First-principles data

[PBEsol] LaScC (space group Pmmn), (010) surface, 13.7 Å film: density of states N(E) averaged over approximately EF ± 0.2 eV = 1.016 states/eV per atom
[PBEsol] SnGe₉ (space group I4̄m2), point defect Bi_Sn, 1 out of 5: substitutional energy = 0.93 eV
[PBEsol+DMFT] Heusler TiCo2Al (space group Fm-3m), Zr substituting for Ti, 1 in 8: maximum long-time d-shell magnetic moment in the paramagnetic phase = 0.343 μ_B, instantaneous d-shell moment (maximum over sites) = 1.581 μ_B
[optB86b-vdW] BaSi4O9 (space group P-6c2) (remark: doubtful: it includes the strain energy of another functional's geometry): formation energy per atom = -3.04 eV per atom
[PBEsol] BeZnTe₂ (space group Pmc2₁), point defect Zn_Te⁰ (site 1 of 2), 32 atoms/cell: calculated electronic gap between occupied and empty levels = 0.028 eV
[rev-vdW-DF2] Cd₄STe₃ (space group Pmm2), point defect Sb_Cd (next to 4 Te), 1 out of 16 (remark: doubtful: it includes the strain energy of another functional's geometry): substitutional energy = 2.15 eV
[HSE06] fcc elemental rhodium, point defect Ru_Rh, 1 out of 27: density of states N(E) averaged over approximately EF ± 0.4 eV = 0.933 states/eV per atom
[r2SCAN+rVV10] Ir₂PdSn₄ (space group R3̄m), point defect Pb_Sn (6-fold site), 1 out of 16: density of states N(E) averaged over approximately EF ± 0.4 eV = 0.397 states/eV per atom
[SOGGA11] In₃SnBi (space group C2/m), point defect Cd_In (next to 3 Bi, 6 In and 3 Sn), 1 out of 18 (remark: doubtful): density of states N(E) averaged over approximately EF ± 0.4 eV = 0.462 states/eV per atom
[PBEsol] CaY4Rh5 (space group P4/mmm), (110) surface, 9.6 Å film: surface energy per unit area = 1.40 J/m^2
[MS0] YScAuAg, (110) thin film, ca. 10 Å thick: density of states N(E) averaged over approximately EF ± 0.2 eV = 0.840 states/eV per atom
[r2SCAN+SOC] Hf₄TiC₂N₃ (space group Immm), point defect P_C, 1 out of 6: density of states N(E) averaged over approximately EF ± 0.4 eV = 0.323 states/eV per atom
[HSE06] BaAs3 (space group P21/c), (001) surface, 8.5 Å film: calculated VBM–CBM gap = 0.72 eV
[r²SCAN] MgIrP (space group P21/c), (010) surface, 7.7 Å film: density of states N(E) averaged over approximately EF ± 0.2 eV = 0.368 states/eV per atom
[HSE06] MnAu₃ (space group P6₃/mmc), (0001) face, d_slab = 7.0 Å (remark: not the ground state; doubtful: it includes the strain energy of another functional's geometry): surface energy per unit area = 0.81 J/m^2
[PBEsol] Ba4PBiO (space group I4mm): calculated widest band gap in the vicinity of the Fermi level = 0.468 eV, calculated electronic gap between occupied and empty levels = 0.468 eV
[r2SCAN+rVV10] HfZrTaS₆, nanosheet: density of states N(E) averaged over approximately EF ± 0.4 eV = 0.380 states/eV per atom
[HISS] zirconium disulphide (ZrS₂), vanadium at the Zr position in a sheet, 6.25% V doping (remark: doubtful): calculated widest band gap in the vicinity of the Fermi level = 1.843 eV, calculated electronic gap between occupied and empty levels = 1.843 eV
[mBEEF] TaSn₂S₂Se₄ (space group P3m1): density of states N(E) averaged over approximately EF ± 0.4 eV = 0.232 states/eV per atom
[HSE06] VGaO₃ (space group Cmcm), (010) face, d_slab = 6.0 Å (remark: not the ground state): calculated VBM–CBM gap = 2.28 eV
[PBEsol] TaWSi₄ (space group C2/m), point defect Bi_Si (next to 5 Si, 4 Ta and 1 W), 1 out of 24: density of states N(E) averaged over approximately EF ± 0.4 eV = 0.249 states/eV per atom
[r²SCAN] Ag2FeSnSe2S2 (space group Pc) (remark: not the ground state): highest spin magnetic moment among all atomic sites = 3.338 μ_B
[WC] rock-salt MgSe (space group Fm-3m), Bi substituting for Mg, 1 in 16 (remark: doubtful: it includes the strain energy of another functional's geometry): substitutional energy = 3.62 eV
[r²SCAN] PbSnSe₂ (space group P1̄), point defect Bi_Se (next to 2 Pb and 4 Sn), 1 out of 12 (remark: doubtful: it includes the strain energy of another functional's geometry): substitutional energy = 1.63 eV
[PBEsol] Ni₃O₈ (space group R3̄), point defect N_O (4-fold site), 1 out of 24 (remark: not the ground state): density of states N(E) averaged over approximately EF ± 0.4 eV = 0.453 states/eV per atom, spin polarization near the Fermi level = 16.39 %, total magnetic moment per cell = 9.944 μ_B, highest spin magnetic moment among all atomic sites = 1.049 μ_B
[HSE12] neodymium metaborate (NdB₃O₆) (space group C2/c): highest spin magnetic moment among all atomic sites = 2.904 μ_B
[HSE06] VW5Mo6 (space group Immm), (001) surface, 13.3 Å film: work function Φ = 4.74 eV
[r2SCAN+D4] Cs₄HClBr₂ (space group P2/m), point defect S_Br (site 2 of 2), 1 out of 8: calculated widest band gap in the vicinity of the Fermi level = 3.393 eV, calculated electronic gap between occupied and empty levels = 0.206 eV
[PBEsol] Mo₃Al₈ (space group C2/m), (100) face, d_slab = 4.5 Å: work function Φ = 4.07 eV
[LDA] MgGa5 (space group C2/m) (remark: doubtful: it includes the strain energy of another functional's geometry): formation energy per atom = 0.00 eV per atom
[r²SCAN] EuPdP (space group P6₃/mmc), (112̄0) face, d_slab = 6.2 Å: calculated VBM–CBM gap = 0.00 eV
[PBEsol] Ta₄TiC₅ (space group R3̄m), point defect B_C (site 2 of 3), 1 out of 20: density of states N(E) averaged over approximately EF ± 0.4 eV = 0.305 states/eV per atom